Formula	Space group	System	Method	top-cell fill factor [%]
In3GaP4	P-43m	thickness: 1500, lifetime: 10	a simulation of the tandem cell	82